{"compound": "P63mc CdSe(10-10) with a P-3m1 CaZn2As2(0001) overlayer", "method": "r²SCAN+rVV10 with HSE06 band edges", "VBO (CaZn2As2 − CdSe) [eV]": 1.03, "CBO (CaZn2As2 − CdSe) [eV]": 0.782}
{"compound": "F-43m InP(100) with a Pm-3m ScF3(100) overlayer, lattice match 2", "method": "r²SCAN+rVV10 with HSE06 band edges", "VBO (ScF3 − InP) [eV]": -4.57, "CBO (ScF3 − InP) [eV]": 2.84}
{"compound": "R-3c Al2O3(01-12) with a P4/mbm KAlF4(001) overlayer", "method": "r²SCAN+rVV10 with HSE06 band edges", "VBO (KAlF4 − Al2O3) [eV]": -1.74, "CBO (KAlF4 − Al2O3) [eV]": -0.236}
{"compound": "P63/mmc MoTe2(0001) with a Cmcm CaPtO3(010) overlayer", "method": "r²SCAN+rVV10 with HSE06 band edges", "VBO (CaPtO3 − MoTe2) [eV]": -0.220, "CBO (CaPtO3 − MoTe2) [eV]": 1.68}
{"compound": "Fd-3m ZnGa2O4(100) with a Fm-3m GeTe(100) overlayer", "method": "r²SCAN+rVV10 with HSE06 band edges", "VBO (GeTe − ZnGa2O4) [eV]": 4.06, "CBO (GeTe − ZnGa2O4) [eV]": -0.0746}
{"compound": "Pm-3m BaSnO3(110) with a R-3m LaSb5O12(10-14) overlayer", "method": "r²SCAN+rVV10 with HSE06 band edges", "VBO (LaSb5O12 − BaSnO3) [eV]": -0.177, "CBO (LaSb5O12 − BaSnO3) [eV]": 1.94}
{"compound": "Pnma LaRhO3(100) with a R-3c LaAlO3(10-14) overlayer", "method": "r²SCAN+rVV10 with HSE06 band edges", "VBO (LaAlO3 − LaRhO3) [eV]": -1.35, "CBO (LaAlO3 − LaRhO3) [eV]": 1.75}
{"compound": "R-3m Ba2NF(0001) on P63/mmc WSe2(0001), fit 2", "method": "r²SCAN+rVV10 with HSE06 band edges", "VBO (Ba2NF − WSe2) [eV]": 0.768, "CBO (Ba2NF − WSe2) [eV]": 1.19}
{"compound": "F-43m CdTe(110) with an Immm LiC(101) overlayer", "method": "r²SCAN+rVV10 with HSE06 band edges", "VBO (LiC − CdTe) [eV]": -2.46, "CBO (LiC − CdTe) [eV]": 0.888}
{"compound": "P42/mnm MgH2(100) with a R3c ZnSnO3(11-20) overlayer", "method": "r²SCAN+rVV10 with HSE06 band edges", "VBO (ZnSnO3 − MgH2) [eV]": -0.225, "CBO (ZnSnO3 − MgH2) [eV]": -1.96}
{"compound": "P63/mmc Sc2O2S(0001) with a F-43m SiC(111)B overlayer", "method": "r²SCAN+rVV10 with HSE06 band edges", "VBO (SiC − Sc2O2S) [eV]": 1.83, "CBO (SiC − Sc2O2S) [eV]": 0.810}
{"compound": "Fd-3m Ge(110) with a Fd-3m Y2Ti2O7(110) overlayer", "method": "r²SCAN+rVV10 with HSE06 band edges", "VBO (Y2Ti2O7 − Ge) [eV]": -3.68, "CBO (Y2Ti2O7 − Ge) [eV]": 0.151}
{"compound": "R-3m KPrS2(10-14) with a Pnma MoO3(100) overlayer", "method": "r²SCAN+rVV10 with HSE06 band edges", "remark": "4f levels left out", "VBO (MoO3 − KPrS2) [eV]": -2.57, "CBO (MoO3 − KPrS2) [eV]": -2.45}
{"compound": "I4/mmm Dy2O2Te(101) on P-3m1 MgBr2(0001)", "method": "r²SCAN+rVV10 with HSE06 band edges", "remark": "4f levels left out", "VBO (Dy2O2Te − MgBr2) [eV]": 4.90, "CBO (Dy2O2Te − MgBr2) [eV]": 1.10}
{"compound": "P-4m2 Si3Ge(110) [diamond structure (100)] with a Fd-3m MgSc2S4(100) overlayer, lattice match 2", "method": "r²SCAN+rVV10 with HSE06 band edges", "VBO (MgSc2S4 − Si3Ge) [eV]": -1.37, "CBO (MgSc2S4 − Si3Ge) [eV]": 0.409}
{"compound": "R-3m Ba3Nb2O8(01-12) with a Cmcm DyCl3(001) overlayer, lattice match 2", "method": "r²SCAN+rVV10 with HSE06 band edges", "remark": "4f levels left out", "VBO (DyCl3 − Ba3Nb2O8) [eV]": -0.214, "CBO (DyCl3 − Ba3Nb2O8) [eV]": -1.62}